Calculated properties

- polar orthorhombic (Pca2_1) Hf$_{0.5}$Zr$_{0.5}$O$_{2}$, Ge on 3.12% of cation sites, uncompensated O vacancies on 3.12% of O sites, cell and ions relaxed to zero stress, single Zr$_{16}$Hf$_{15}$GeO$_{62}$ SQS cell: r2SCAN+rVV10 average transverse effective charge Z*$_{T}$ of Ge 1.13 e, average transverse effective charge Z*$_{T}$ of Hf 5.26 e, average transverse effective charge Z*$_{T}$ of Zr 5.36 e, average transverse effective charge Z*$_{T}$ of O -2.67 e
- an isolated pair of neutral S and In atoms, lowest electronic state found, classical scattering by the repulsive part of the potential, by centre-of-mass energy: scalar-relativistic Hartree-Fock (remark: not checked against measurements) momentum-transport cross section for collisions at 100 eV 4.07 Å², momentum-transport cross section for collisions at 300 eV 2.44 Å², momentum-transport cross section for collisions at 1000 eV 1.30 Å²
- cubic diamond (C): HSE06 (partly with r2SCAN force constants) + 3- and 4-phonon and isotope scattering (remark: not checked against measurements) mean inverse phonon lifetime at 4 THz and 300 K 3.8 ns⁻¹, mean inverse phonon lifetime at 6 THz and 300 K 7.0 ns⁻¹, mean inverse phonon lifetime at 8 THz and 300 K 11 ns⁻¹, mean inverse phonon lifetime at 12 THz and 300 K 17 ns⁻¹, mean inverse phonon lifetime at 16 THz and 300 K 19 ns⁻¹, mean inverse phonon lifetime at 24 THz and 300 K 38 ns⁻¹
- the reaction CH2CH* → CH2C* + H* on Al-terminated Al3Ti(110): harmonic transition-state theory on optB88-vdW//rev-vdW-DF2 (remark: the same calculation in rev-vdW-DF2 missed its lab check on barriers) 200 °C forward rate constant, log10(k/s⁻¹) 9.9, 300 °C forward rate constant, log10(k/s⁻¹) 10.5, 400 °C forward rate constant, log10(k/s⁻¹) 11.0, log10(k$_{rev}$/s⁻¹) at 300 °C, per site at unit coverages 9.5